formula, space group, system, method, remark, result
BN, F-43m, "C on N's site next to S on N's site, charge +1, spin 1/2, about Cs symmetry, nucleus: B with 3 N at 1.56 to 1.59 Å and 1 C at 1.57 Å, 1.57 Å from the atom with the most spin, mean of 2 alike", r²SCAN on HSE06 geometries, in a test radical the isotropic part was over 25% off the all-electron value, a_iso(¹¹B) -13.7 MHz; b(¹¹B) (A∥ = a + 2b) 1.13 MHz
4H-carborundum, "P6₃mc, no. 186", "C-site B next to Si-site Mg, 4H polytype, charge -2, spin 1/2, on the quasi-cubic site of C and the quasi-cubic site of Si, about C3v symmetry, nucleus: B with 3 Si at 1.89 to 1.90 Å and 1 Mg at 2.21 Å, part of the defect and with the most spin", DD-PBE0 on HSE06 geometries, -, a_iso(¹¹B) 34.2 MHz; b(¹¹B) (A∥ = a + 2b) 32.8 MHz; nuclear quadrupole coupling constant of ¹¹B 2.37 MHz; Voronoi spin population of the atom 0.515 electrons